Calculated properties

With a mean-field microkinetic model on rev-vdW-DF2 (worse than guessing on published processes), we obtain for the Rh(η4-C4H6)Cp/purge/O$_3$/purge/H$_2$/purge sequence for thermal ALD of Rh on Rh(100) (doses: 10 Pa for 2 s then 100 Pa for 10 s then 100 Pa for 10 s, with 5 s purges) (remark: this model missed its lab check; the precursor already loosens a ligand as it lands; the model has no sink for the precursor's carbon, so any that stays limits growth; saturation is unsure, as dense layers rebuild the surface; self-limited growth) a net growth per cycle of rhodium at a deposition temperature of 200 °C of 3.1 atoms/nm², a net growth per cycle of rhodium at a deposition temperature of 300 °C of 1.9 atoms/nm² and a net growth per cycle of rhodium at a deposition temperature of 400 °C of 1.7 atoms/nm².